formula; space group; system; theory; remark; result
4H-SiC; No. 186; nearest-neighbor H_i–Ge_Si pair, Si k-site, spin moment 0 μB at q = +1, 1 μB at q = 0, not the ground-state structure at q = +1 but a metastable one; HISS; "one charge is never the lowest (negative U); one vibration describes it poorly; such values missed their lab check"; "Huang Rhys factor (charge +1, from the geometry of charge 0) 22; effective phonon energy (charge +1, along the +1/0 configuration coordinate) 139 meV; effective phonon energy (charge 0, along the +1/0 configuration coordinate) 76 meV"
ZnF2(101); -; reaction ZnCl* + F* → Zn vacancy + ZnFCl(g) at a top Zn atom (originally bonded to 5 F), 1.32 nm² cell; ωB97M-V//r²SCAN+rVV10; not checked against measurements; desorption energy of the etch product 3.31 eV
interstitial H near the interface of Si3N4 on the polar faces of GaN; -; 1.0 Å into the amorphous Si3N4 from interface 1, the Ga face, (0001), of GaN against Si3N4, bonded to 1 N at charge +1, bonded to 1 Si at charge -1; DFT-r2SCAN; "one site in one model; the defect moves or rebonds away from this site; the same calculation in HSE06 missed its lab check"; transition level above valence band of GaN (+1/-1) 2.23 eV
bare TiN(100) surface; -; "N atom (in C4H10N; bonded to H and C, and to Ti of the surface) of the adsorbed product of the step SiH2(NHtBu)2 → SiH2(NHtBu)* + NHtBu*, coverage 0.86 × 10¹⁴ cm⁻²"; PBEsol ΔSCF on r²SCAN+rVV10 geometries; "its lab check passed, but had no case like this; the program warned about the relaxation's electronic state; the product may have lower forms; the hole is probably overscreened in this small cell"; "core-level N 1s binding energy (from the Fermi level, calibrated to one measured line) 397.72 eV; core-level N 1s binding-energy shift (relative to the substrate's own line) 0.29 eV"
TaN; No. 189; Bi diffusion via vacancies, on the Ta sublattice, in a pair with one Ta vacancy; DFT-r2SCAN; "not checked against measurements; may not be converged with the cell's size"; solute-vacancy binding energy (positive if they attract) 0.08 eV
amorphous In-Ga-Zn-O (In:Ga:Zn = 2:3:1); -; "O atom (neighbours Zn at 1.93 Å (which has 4 O), In at 2.08 Å (4 O), In at 2.10 Å (5 O); 2.38 Å from the defect) at an O vacancy holding two H (charge 0; as two H on metals; the missing O was bonded to 2 In and 1 Ga; nearest metals Ga at 1.8 Å, In at 2.1 Å, In at 2.5 Å, Ga at 3.0 Å and Zn at 3.0 Å)"; LAK ΔSCF on r²SCAN geometries; "not checked against measurements; a learned potential made the glass"; core-level O 1s binding-energy shift (relative to its element's mean in the defect-free film) 0.02 eV
breakup of surface-bound SiBr2I into an adsorbed SiBrI fragment and one bromine adatom on the scandium/silicon-terminated (010) face of ScSi (c the shortest axis, b the longest); -; -; RPBE//rev-vdW-DF2; further bonds break past the saddle; activation barrier from the adsorbed reactant 0.05 eV
bare monoclinic HfO2(001); -; "surface Hf atom (bonded to 6 O and H; 1.2 Å below the adsorbate-free surface's top heavy atom) beside intact adsorbed trisilylamine, coverage 0.95 per nm²"; r²SCAN on r²SCAN+rVV10 geometries; "the surface is metastable, as it has a lower form; at best metastable, as a reacted form is lower; a bond of the surface opens"; "Bader charge of Hf (ground state) 2.60 e; Bader charge of Hf (with the core hole, counting its charge) 2.73 e"
low-density amorphous InGaZnO4 (5.24 g/cm³); -; O atom (neighbours Zn at 2.03 Å (which has 4 O), Ga at 2.13 Å (5 O), In at 2.23 Å (6 O), In at 2.29 Å (6 O)), quenched, defect-free, sample ID 5, 1 eV broadening applied, energy calibrant: measured ZnO peak; LAK with a full core hole on r²SCAN geometries; "such values missed their lab check; a learned potential made the glass"; "onset of the O K-edge absorption (where the cross-section reaches 0.25 Mb) 531.56 eV; centroid of the O K-edge absorption (over 528 to 548 eV) 538.00 eV; peak energy of the O K-edge absorption (1st of 2 peaks) 534.0 eV; peak energy of the O K-edge absorption (2nd of 2 peaks) 537.6 eV"
reaction Ru(CO)4* → Ru(CO)3* + CO* on Ru/Si-terminated CsCl-type RuSi(110) precovered with 16.5 Ru per nm²; -; in-plane cell area 0.97 nm²; harmonic transition-state theory on optB88-vdW//rev-vdW-DF2; "the same calculation in rev-vdW-DF2 missed its lab check on clean surfaces' barriers; the program warned about an electronic state; may be too fast, as any rise to the separated fragments isn't counted"; log10 of the reaction probability per collision from the gas (300 °C) 0.0
a shorted capacitor of wurtzite Al0.75Sc0.25N (0001) between V(110) electrodes; -; 8 cation planes thick, ordered alloy with zigzag chains of the rarer cation, bcc V strained to fit the film, single domain, planes counted from the interface that the polarization points away from; r²SCAN+rVV10; "not checked against measurements; the electrode is strained by up to 5.3%; an interface reacted"; "mean cation Bader charge in cation plane 1 1.74 e; mean cation Bader charge in cation plane 2 2.26 e; mean cation Bader charge in cation plane 3 2.26 e; mean cation Bader charge in cation plane 4 2.26 e; mean cation Bader charge in cation plane 5 2.27 e; mean cation Bader charge in cation plane 6 2.26 e"
P in-diffusion at Si-terminated tetragonal MoSi2(112); -; 1.2 P atoms/nm², from the lowest-energy site within 2.15 Å below the surface to the lowest-energy site at a depth of 2.15–4.3 Å; rev-vdW-DF2; "not checked against measurements; a host atom moved far off its site; metastable, as a structure with a displaced host atom lies over 1 eV lower; the saddle leads to a state with a displaced host atom; not the effective barrier, as the route passes a lower minimum that would trap the atom"; energy of the saddle point relative to the starting site (without zero-point energy) 1.55 eV
OH-terminated α-cristobalite SiO2(101) bearing 4.9 single Si–OH groups per square nanometer; -; "C atom (in a molecule with no bond to the surface; bonded to 3 C and Ir) of intact adsorbed (1,5-cyclooctadiene)(ethylcyclopentadienyl)iridium, coverage 0.61 × 10¹⁴ cm⁻²"; PBEsol ΔSCF on r²SCAN+rVV10 geometries; its lab check passed, but had no case like this; core-level C 1s binding energy (from the vacuum level of the adsorbate-free surface, calibrated to one measured line) 290.51 eV
alpha-Al2O3; -; nearest-neighbor Zn_Al–C_O pair, charge 0, spin 1/2, about C1 symmetry, nucleus: Al with 5 O at 1.85 to 1.99 Å and 1 C at 2.04 Å, 2.04 Å from the atom with the most spin; PBEsol on HSE06 geometries; this charge is never the stable one; "quadrupole coupling eQVzz/h of ²⁷Al -5.44 MHz; net spin on the atom (in its Voronoi cell) 0.032 electrons"
ZrF3* on Si-terminated ZrSi2(021) (c < a < b); -; -; detailed balance with unit sticking on r²SCAN+rVV10//rev-vdW-DF2; the same calculation in rev-vdW-DF2 missed its lab check on binding energies; "log10 of the desorption rate constant in s⁻¹ (200 °C) -16.0; log10 of the desorption rate constant in s⁻¹ (300 °C) -10.2; log10 of the desorption rate constant in s⁻¹ (400 °C) -6.1"
reaction ZrCp2Cl* + Al(CH3)3Cl* → Zr(CH3)Cp2Cl* + Al(CH3)2Cl* on Al-terminated D023-ZrAl3(110); -; -; r²SCAN+rVV10//rev-vdW-DF2; "the same calculation in rev-vdW-DF2 missed its lab check; a lower minimum lies just before the saddle; only an estimate, as no saddle converged"; activation barrier from the separately adsorbed reactants 1.13 eV
SiH2Cl2 on Ni/Si-terminated NiSi(111) with 2.6 preadsorbed PF3 per nm²; -; in-plane cell area 1.16 nm²; r²SCAN+rVV10//rev-vdW-DF2; the same calculation in rev-vdW-DF2 missed its lab check on clean surfaces; "adsorption energy (negative if bound) -0.43 eV; change in adsorption energy from the clean surface (positive if weaker) -0.01 eV"
CH3NCCH2/Ni2Al3(10-11) (Al-terminated); -; -; RPBE//rev-vdW-DF2; the same calculation in rev-vdW-DF2 missed its lab check on binding energies; "harmonic free energy of adsorption at 10 Pa (200 °C) -0.85 eV; harmonic free energy of adsorption at 10 Pa (300 °C) -0.55 eV; harmonic free energy of adsorption at 10 Pa (400 °C) -0.25 eV"
hydroxylated wurtzite ZnO(0001) (5.6 bridging OH/nm²); -; "surface Zn atom (bonded to 3 O, and to F of the adsorbate; 1.4 Å below the adsorbate-free surface's top heavy atom; one of 2 alike) beside reacted NF3 (split into NO (with O from the slab, on O) and 3 × F (on Zn)), coverage 0.92 × 10¹⁴ cm⁻²"; r²SCAN ΔSCF on r²SCAN+rVV10 geometries; "its lab check passed, but had no case like this; the slab has an unscreened polarization field; other products may be lower"; final-state (screening) part of the Zn 2p3/2 shift (relative to the substrate's own line) 0.28 eV
NbAs; No. 109; substrate-free layer, 1.13 nm thick, parallel to the (112) plane, 10 atomic layers thick, different top and bottom surfaces, ordered adsorption of F (3.2 atoms/nm²) on the Nb-terminated top only, conduction along [11-1] at 300 K; PBEsol on rescaled r²SCAN geometries; "not checked against measurements; functionals differ widely on its moments"; "ballistic conductance per width (Fermi level shifted by -0.2 eV) 1.87 G₀/nm; ballistic conductance per width (Fermi level shifted by -0.1 eV) 2.57 G₀/nm; ballistic conductance per width (Fermi level shifted by +0.1 eV) 2.87 G₀/nm; ballistic conductance per width (Fermi level shifted by +0.2 eV) 2.74 G₀/nm"
isolated Ta adatom at the A step of stepped Re(0001) (square microfacet); -; -; RPBE; the same calculation in r2SCAN+rVV10 missed its lab check on barriers; "hopping barrier on the upper terrace 0.321 eV; hopping barrier along the step's foot 0.593 eV; barrier for descending the step by a hop, from its upper edge 1.039 eV; Ehrlich-Schwoebel barrier by a hop (descent saddle less terrace saddle) 0.905 eV; barrier for descending the step by exchange, from its upper edge 0.640 eV; Ehrlich-Schwoebel barrier by exchange (descent saddle less terrace saddle) 0.506 eV"
MgO; No. 225; point defect Bi_Mg, 1×10²⁰ cm⁻³ of defects in the +3 charge state, neglecting phonon-carrier scattering; PBEsol (partly with r²SCAN force constants) + T-matrix and Boltzmann transport; "the same calculation in r2SCAN missed its lab check on dopants that give free carriers; the defect's scattering is probably a little low"; "lattice thermal conductivity at 200 K 41.8 W/(m K); lattice thermal conductivity at 400 K 26.0 W/(m K); lattice thermal conductivity at 600 K 18.2 W/(m K)"
Si3H8* dissociation to SiH3SiHSiH3* and H* on CH3-precovered (10.3 nm⁻²), Si-terminated C54-TiSi2(111); -; in-plane cell area 1.36 nm²; rev-vdW-DF2; "the layer has a lower arrangement that the search missed; the surface itself rearranges; the layer rearranges into a lower form than its reference; may include a further rebuilding of the surface; the barrier may be too low, as DFT didn't follow the whole path"; "Si-H distance in the transition state (breaking bond) 2.38 Å; magnitude of the transition state's imaginary frequency (rigid slab) 523 cm-1; net Bader charge on the adsorbate in the transition state -0.77 e; zero-point correction to the forward barrier -0.07 eV"
Cl adsorbed on clean Ge(100)-p(2×2) with tilted dimers, 9.4 atoms/nm²; -; reaction HCl(g) → Cl(surface) + 1/2 H2(g), surface area of 1.28 nm² per cell; r²SCAN+rVV10; "this method missed its lab check on metals; a rebuilt layer, which a real surface needn't reach"; mean reaction energy (from zero up to this coverage) -0.96 eV